Calculated properties

Calculations on RbGaUCl6 [P-31c] with r2SCAN+U shifted to the HSE06 gap yield a direct absorption onset at α = 1 μm⁻¹ of 3.08 eV, a calculated E_onset − Eg of 0.06 eV, a direct absorption onset at α = 10 μm⁻¹ of 4.92 eV, a direct contribution to the absorption coefficient at 589 nm of 0.00 per μm and a limiting efficiency of a 0.5-micrometre-thick solar cell based on the direct absorption spectrum of 1.7 %.
Calculations on Sc4Rh2Cu3 [C2/m] with r²SCAN yield a volume per atom of 16.2 Å³ per atom.
Calculations on Ca2SiO4 [P21/c] with r²SCAN yield an elastic constant C44 of 52.5 GPa, an elastic constant C55 of 49.3 GPa, an elastic constant C66 of 50.9 GPa, an elastic constant C15 of -17.3 GPa, an elastic constant C25 of 9.5 GPa and an elastic constant C35 of -4.4 GPa.
With r²SCAN, we obtain for γ2-AuZn3 an unscreened Drude ħω_p of 4.73 eV, a lowest volume plasmon energy Ep of 12.38 eV, a plasmonic figure of merit −ε′/ε″ at 633 nm of 0.18, a total solar absorptance of an opaque surface of 31 %, a visible light transmittance of a 10 nm film of 11 % and a mean interband ε″ (800–2500 nm) of 44.
With r²SCAN, we obtain for La7Co2Ga2 [Cmmm] a number of electrons in occupied 5d states per La atom of 2.3, a La 5d-band center vs. EF (occupied states) of -1.43 eV, a number of electrons in occupied 4f states per La atom of 0.2, a La 4f-band center vs. EF (occupied states) of -1.19 eV, a number of electrons in occupied 3d states per Co atom of 7.9 and a Co 3d-band center vs. EF (occupied states) of -1.67 eV.
Calculations on Bi2Te3-type In2Te3 [R-3m] with r2SCAN+rVV10 yield an average Bader volume of In of 20.5 Å³ and an average Bader volume of Te of 37.9 Å³.
With r²SCAN, we obtain for KNa7Pb2O7 [P21/c] a hull distance of 2 meV per atom, an atomisation energy per atom of 3.43 eV/atom, a calculated density of 4.38 g cm⁻³ and an energy of formation including the spin-orbit interaction of -1.411 eV/atom.
Calculations on SrCuBi [P63/mmc] with r2SCAN+rVV10 yield a L* value of 80, a CIELAB red-green coordinate a* of -4, a CIELAB b* of 6 and a CIELAB chroma C* of 7.